Computed values

According to HSE03, a (001)-oriented Br1 H1 In1 surface (C2/m, no. 12) (4.5 Å thick layer) has a valence band maximum below the vacuum level of 5.85 eV.
At the BEEF-vdW level, a (100)-oriented Mg1 Se5 Zn4 surface (I-4, no. 82) (4.5 Å thick layer) shows a valence band maximum below the vacuum level of 6.11 eV.
According to N12-SX, a (010)-oriented As1 N1 Sr2 Zn1 surface (P2_1/m, no. 11) (6.0 Å thick layer) has a valence band maximum below the vacuum level of 3.70 eV.
At the r2SCAN+rVV10 level, a (100)-oriented Co2 Ge3 O8 surface (C2/m, no. 12) (9.5 Å thick layer) (remark: doubtful: the cells may be in different spin or electronic states, so their differences needn't come from the stated change) shows a valence band maximum below the vacuum level of 4.95 eV.
At the BLYP level, a (110)-oriented C1 Cl1 O2 Pb1 surface (C2/m, no. 12) (12.4 Å thick layer) shows a valence band maximum below the vacuum level of 6.43 eV.
According to BLYP, a (110)-oriented Cr1 Cs2 F6 surface (Fm-3m, no. 225) (6.3 Å thick layer) has a valence band maximum below the vacuum level of 5.35 eV.
At the HSE12 level, a (0001)-oriented Cd1 O1 surface (P6_3/mmc, no. 194) (9.5 Å thick layer) (remark: doubtful: this k-mesh is coarse for a metal) shows a valence band maximum below the vacuum level of 6.19 eV.
At the HSE06 level, the (001) surface of Sr2NF (Fd-3m) (13.2 Å film) shows a valence band maximum below the vacuum level of 2.94 eV.